Task: estimate the rev-vdW-DF2 result for Re1 Te6 Zr2 (space group C2/m).
Answer: density 7.525 g/cm³, mean distance to the nearest neighbour 2.811 Å, lattice constant a 14.90 Å, lattice constant b 3.830 Å, lattice constant c 9.417 Å and β of the conventional cell 111.4 °

Task: estimate the DFT-r2SCAN result for Co1 Pd1 Se3 (space group R3c).
Answer: density 7.225 g/cm³, mean distance to the nearest neighbour 2.412 Å, lattice constant a 6.253 Å, lattice constant c 16.38 Å and mean distance from the Se site to its 4 nearest neighbours 2.474 Å

Q: What does DFT-r2SCAN give for S2 Tl2 Zn1 (space group Ibam)?
A: The density is 6.808 g/cm³, the mean distance to the nearest neighbour is 2.698 Å, the lattice constant a is 6.697 Å, the lattice constant b is 12.75 Å, the lattice constant c is 6.151 Å and the mean distance from the Tl site to its 10 nearest neighbours is 3.410 Å.

Q: What does DFT-PBEsol give for Ge1 O2 Si1 Sr6 (space group P4/mmm)?
A: The density is 4.395 g/cm³, the mean distance to the nearest neighbour is 2.702 Å, the lattice constant a is 4.992 Å, the lattice constant c is 9.983 Å and the mean distance from the Sr site to its 2 nearest neighbours is 2.496 Å.

Q: What does DFT-PBEsol give for silver dithionate (space group P2₁/m)?
A: The density is 5.067 g/cm³, the mean distance to the nearest neighbour is 1.704 Å, the lattice constant b is 6.600 Å, the lattice constant c is 6.518 Å, the β of the conventional cell is 93.40 ° and the mean distance from the S site to its first shell of neighbours is 1.731 Å.

Task: estimate the DFT-r2SCAN result for Nb1 Ni3 (space group P6₃/mmc).
Answer: density 9.281 g/cm³, mean distance to the nearest neighbour 2.498 Å, lattice constant a 5.091 Å, lattice constant c 4.289 Å and shortest distance from Ni to another atom 2.482 Å

Q: What does DFT-r2SCAN give for Cd8 Se1 Te7 (space group Pmm2)?
A: The density is 5.645 g/cm³, the mean distance to the nearest neighbour is 2.793 Å, the lattice constant a is 4.607 Å, the lattice constant b is 9.210 Å, the lattice constant c is 12.97 Å and the mean distance from the Cd site to its 4 nearest neighbours is 2.818 Å.

Q: What does DFT-PBEsol give for Cu3 Mo2 (space group P4/nmm)?
A: The density is 9.794 g/cm³, the mean distance to the nearest neighbour is 2.549 Å, the lattice constant a is 2.602 Å, the lattice constant c is 19.16 Å and the mean distance from the Mo site to its 12 nearest neighbours is 2.700 Å.